Computed values

formula	space group	functional	result
hcp Co	P63/mmc	DFT (r2SCAN)	mean energy for a set of vacant lattice sites 1.98 eV
La2ZnGaC2	Cm	DFT (r2SCAN)	average volume per atom 20.4 A^3/atom